Q: What does anisotropic Eliashberg theory in r2SCAN give for rhombohedral InSb2Te4 in R-3m?
A: The superconducting transition temperature from anisotropic Eliashberg theory with the r2SCAN functional is 6.3 K.